Computed values

Calculations on Nb2AlC MAX phase in P63/mmc (+0.75% biaxial strain in the (0001) plane) with DFT-PBE yield an electronic density of states near the Fermi level (within about 0.2 eV) of 0.410 states/eV per atom, a strain-induced change in total energy of 1.560 meV per atom and an average in-plane stress (tensile positive) of 2.269 GPa.
With rev-vdW-DF2, we obtain for SnSe (tin selenide) in P6_3/mmc an electronic density of states near the Fermi level (within about 0.2 eV) of 0.175 states/eV per atom, an average Fermi velocity of 6.081 10⁵ m/s and an energy difference ΔE with respect to the Pnma phase of 64.49 meV per atom.
With rVV10, we obtain for SiGe in I-4m2 an electronic density of states near the Fermi level (within about 0.2 eV) of 0.379 states/eV per atom and an average Fermi velocity of 13.10 10⁵ m/s.
With DFT (LDA), we obtain for AuO2F6 in P-1 (external pressure of 2 GPa) (remark: doubtful: the result may owe much to the strain of another method's geometry) an electronic density of states near the Fermi level (within about 0.2 eV) of 0.872 states/eV per atom.